DFT (PBEsol) run on InPS4 (I-4, tetragonal), In_P (q = 0), 30-atom cell (remark: doubtful) finished: total magnetic moment per cell = 1.925 μ_B, maximum atom-resolved spin moment = 0.177 μ_B
DFT (PBE) run on β-Si3N4 (P63/m), neutral Li interstitial, 28-atom cell (remark: doubtful) finished: total magnetic moment per cell = 0.007 μ_B, maximum atom-resolved spin moment = 0.000 μ_B
AM05+U run on chalcopyrite AlCuS2, Si_Al, 1 in 8 (remark: doubtful) finished: total magnetic moment per cell = 0.003 μ_B, maximum atom-resolved spin moment = 0.000 μ_B
LAK run on scheelite WSrO4 (I41/a, tetragonal), Vac_W (q = 0), 24-atom cell finished: total magnetic moment per cell = 6 μ_B, maximum atom-resolved spin moment = 1.356 μ_B
DFT (LDA) run on Zn2MgO3 (Cm, monoclinic), Cu_Mg (site 2 of 2), 1 in 6 finished: total magnetic moment per cell = 0.999 μ_B, maximum atom-resolved spin moment = 0.558 μ_B
vdW-DF-C09 run on ZnMgCl4 (C2/m, monoclinic), In_Mg, under +1.6% of biaxial strain in the (100) plane ({0001} on the underlying hexagonal axes), 1 in 6 finished: total magnetic moment per cell = 1 μ_B, maximum atom-resolved spin moment = 0.443 μ_B
SCAN run on WO3 (P4/nmm), neutral W vacancy, 32-atom cell finished: total magnetic moment per cell = 6 μ_B, maximum atom-resolved spin moment = 1.315 μ_B
DFT (LDA) run on Pb2TiS6 (P-3m1, trigonal), N_S (site 1 of 3), 16.7% N (remark: doubtful: the moment doesn't fit the electron count, so bands are partly filled on this k-mesh) finished: total magnetic moment per cell = 0.881 μ_B, maximum atom-resolved spin moment = 0.527 μ_B